Computed values

aqueous F⁻-assisted H₂O₂ oxidation of the Si-Si bond of Si(SiH₃)₃-SiH₃, a cluster model for silicon, 3 further explicit waters, etchant at 1 mol/L, its parts already together, multistep oxidation; r2SCAN-D4/SMD//B3LYP-D4 (remark: this method missed its lab check; no saddle was found, so a constrained structure stands in for it); Gibbs energy of the first transition state relative to the separated reactants (Si-F forms and Si-Si breaks, 25 °C): 69.4 kJ/mol
the aqueous cleavage of the Si-N bond of Si(NH2)F2-NHSiH3 (a cluster model of silicon nitride) by H3PO4 with H3O⁺, 3 further explicit waters, etchant at 1 mol/L, its parts already together, associative path; r2SCAN-D4/SMD//B3LYP-D4 (remark: this method missed its lab check; the vibrations don't confirm a saddle); Gibbs energy of the first transition state relative to the separated reactants (Si-O forms, 25 °C): 22.8 kJ/mol
Br₂-induced oxidation in water of the Al–As linkage in an Al(OH)₂(H₂O)–AsH₂ cluster representing AlAs, 3 further explicit waters, etchant at 1 mol/L, multistep oxidation; ωB97M-V/C-PCM//B3LYP-D4 (remark: this method missed its lab check; no saddle was found, so a constrained structure stands in for it; in ωB97M-V/SMD it lies below a neighboring minimum, so is no barrier from that side; includes the metal's uptake of water; the metal may hold too few waters); Gibbs energy of the first transition state relative to the separated reactants (As-Br forms and Br-Br breaks, 25 °C): -3.8 kJ/mol; Gibbs energy of the second transition state relative to the separated reactants (As-O forms, 25 °C): -192.9 kJ/mol
aqueous cleavage of the Si-O bond of Si-OH at a corner of the cube Si8O12, whose other corners bear H (a cluster model of SiO2) by HF, 3 further explicit waters, etchant at 1 mol/L, associative path; ωB97M-V/C-PCM//B3LYP-D4 (remark: this method missed its lab check); Gibbs energy of the first transition state relative to the separated reactants (Si-F forms and 2 H transfers, 25 °C): 78.0 kJ/mol; Gibbs energy of the first intermediate relative to the separated reactants (adduct, 25 °C): 66.9 kJ/mol; Gibbs energy of the second transition state relative to the separated reactants (2 H transfers, 25 °C): 74.5 kJ/mol; Gibbs energy of the second intermediate relative to the separated reactants (adduct, 25 °C): 48.4 kJ/mol
the aqueous cleavage of the Si-O bond of SiF3-OSiH3 (a cluster model of SiO2) by water, 1 further explicit water, in pure water, associative path; LC-ωPBE-D3(BJ)/SMD//B3LYP-D4 (remark: this method missed its lab check; no saddle was found, so a constrained structure stands in for it); Gibbs energy of the first transition state relative to the separated reactants (Si-O forms, 25 °C): 21.8 kJ/mol
the aqueous cleavage of the Si-O bond of Si(OH)3-OH by water, 6 further explicit waters, in pure water, associative path; LC-ωPBE-D3(BJ)/SMD//B3LYP-D4 (remark: this method missed its lab check; in ωB97M-V/SMD it lies below a neighboring minimum, so is no barrier from that side); Gibbs energy of the first transition state relative to the separated reactants (Si-O forms and H transfer, 25 °C): 68.7 kJ/mol
Si–O bond cleavage in SiF₃-OSiH₃ (a cluster model of SiO₂) by F⁻ in aqueous solution, 4 further explicit waters, etchant at 1 mol/L, associative path; DLPNO-CCSD(T)/CBS//B3LYP-D4 plus ωB97M-V/SMD solvation (remark: this method missed its lab check; no saddle was found, so a constrained structure stands in for it); Gibbs energy of the first transition state relative to the separated reactants (Si-F forms, 25 °C): 27.8 kJ/mol
cleavage of the Ge–O bond by H₃PO₄ in water for the Ge(OGeH₃)(OH)₂-OGeH₃ cluster model of GeO₂, 3 further explicit waters, etchant at 1 mol/L, associative path; LC-ωPBE-D3(BJ)/SMD//B3LYP-D4 (remark: this method missed its lab check; in ωB97M-V/SMD it lies below a neighboring minimum, so is no barrier from that side); Gibbs energy of the first transition state relative to the separated reactants (Ge-O forms and H transfer, 25 °C): 23.4 kJ/mol
the aqueous cleavage of the Ge-O bond of Ge(SiH3)3-OH (a cluster model of SiGe) by F⁻, 3 further explicit waters, etchant at 1 mol/L, associative path; r2SCAN-D4/SMD//B3LYP-D4 (remark: this method missed its lab check; no saddle was found, so a constrained structure stands in for it); Gibbs energy of the first transition state relative to the separated reactants (Ge-F forms, 25 °C): 61.8 kJ/mol
the aqueous cleavage of the Si-O bond of Si(OSiH3)(OH)2-OSiH3 (a cluster model of SiO2) by acid hydrolysis with H3O⁺, 6 further explicit waters, etchant at 1 mol/L, associative path; LC-ωPBE-D3(BJ)/SMD//B3LYP-D4 (remark: this method missed its lab check; in ωB97M-V/SMD it lies below a neighboring minimum, so is no barrier from that side; probably too high, as the hydronium must stay beside the bond); Gibbs energy of the first transition state relative to the separated reactants (Si-O forms, 25 °C): 70.8 kJ/mol; Gibbs energy of the third transition state relative to the separated reactants (Si-O breaks and H transfer, 25 °C): 75.7 kJ/mol
aqueous etching of the Si-P bond in a SiF₃-PH₂ cluster modelling P-doped silicon by anionic OH⁻, 3 further explicit waters, etchant at 1 mol/L, associative path; ωB97M-V/C-PCM//B3LYP-D4 (remark: this method missed its lab check; no saddle was found, so a constrained structure stands in for it); Gibbs energy of the first transition state relative to the separated reactants (Si-O forms and H transfer, 25 °C): 40.3 kJ/mol
Ge-Si bond-breaking step in wet etching of SiGe (modeled by the Ge(SiH₃)(OH)F-SiH₃ cluster) by liquid water, 3 further explicit waters, in pure water, associative path; ωB97M-V/C-PCM//B3LYP-D4 (remark: this method missed its lab check; in ωB97M-V/SMD it lies below a neighboring minimum, so is no barrier from that side); Gibbs energy of the first transition state relative to the separated reactants (Ge-O forms and 2 H transfers, 25 °C): 65.9 kJ/mol; Gibbs energy of the third transition state relative to the separated reactants (2 H transfers, 25 °C): 158.8 kJ/mol